DFT results

Compound	Space group	System	Method	Result
BeLi2F4	I-42m	-	r²SCAN+D3(BJ)	theoretical minimum vertical band gap 8.990 eV
CdSnZn₂Te₄	I-4	+1.5% (001) biaxial strain	DFT-HSE06	theoretical minimum vertical band gap 1.936 eV; energy difference ΔE with respect to the unstrained lattice 1.566 meV per atom; mean in-plane normal stress in the tension-positive convention 0.519 GPa